Calculated properties

Task: estimate the optB88-vdW//rev-vdW-DF2 result for SiOC(CH3)(CHC(CH3)(O)) adsorbed on the silicon-terminated (011) surface of IrSi (indexed with b < a < c) (remark: the same calculation in rev-vdW-DF2 missed its lab check).
Answer: ΔE_f [CH4(g)/H2O(g)/SiH4(g)/H2(g) reference] 2.46 eV

Q: What does PBE0-D3(BJ) give for gaseous GeMe3Cl?
A: The R(Ge-C), central atom-ligand is 1.938 Å, the R(Ge-Cl), central atom-ligand is 2.183 Å, the intrinsic atomic orbital (IAO) charge of the central Ge atom is 1.07 e and the q_Bader(Ge), central atom is 1.69 e.